Computed values

| compound | theory | remark | rate per path of hopping in the second easiest direction (25 °C) [s⁻¹] | rate per path of hopping in the second easiest direction (100 °C) [s⁻¹] | rate per path of hopping in the second easiest direction (250 °C) [s⁻¹] | rate per path of hopping in the second easiest direction (400 °C) [s⁻¹] |
|---|---|---|---|---|---|---|
| a single H adatom on bare RuAl(110) | transition-state theory on rev-vdW-DF2 | the same calculation in r2SCAN+rVV10 missed its lab check on barriers | 110 | 18000 | 6.5e+06 | 1.7e+08 |
| a single Co adatom on Cu(110) under 1.5% of biaxial compression | transition-state theory on PBEsol with r2SCAN+rVV10's prefactor | not checked against measurements | 1.3e-16 | 7.1e-11 | 0.00025 | 1.0 |
| single Re adatom on clean GaN(10-10) | transition-state theory on HSE06//r2SCAN+rVV10 with r2SCAN+rVV10's prefactor | the same calculation in r2SCAN+rVV10 missed its lab check on barriers; the adatom is metastable, as it's lower once it enters or rearranges the surface; assumes that the spin changes freely along the path | 1.2e-14 | 4.2e-09 | 0.0089 | 29 |